Simulation summary

Crystal & Symmetry & System & Functional & Result \\
\hline
alpha-dipotassium ditelluride & - & Sr_K (site 1 of 2), sublattice concentration 1/18 & DFT (PBEsol) & computed gap between filled and empty levels 0.000 eV \\
MoIrCo2 & #123 & - & DFT (r2SCAN) & density of states within about 0.4 eV of the Fermi level 0.771 states/eV per atom; spin polarisation near the Fermi level 9.04 %; largest spin moment on one atom 0.900 μB \\